DFT results

According to r²SCAN+rVV10, the reaction Si-O + H2S → Si-SH + H-O of one molecule with one Si-O bond in organosilica glass (SiCOH) with Si:CH3 = 3:2 (model composition Si27C18O45H54) (one bond chosen for a low TS, 1.63 Å long, coordination 3 O + 1 C at the attacked Si and 2 Si at the leaving O, angle at that O 140°) (remark: barely checked against measurements; the glass is a bond-switching model; probably about 0.2 eV too low, to judge by coupled cluster on molecules) has a transition-state energy (relative to the free gas and the empty glass) of 1.38 eV and an activation barrier (from the molecule's lowest state beside the bond) of 1.79 eV.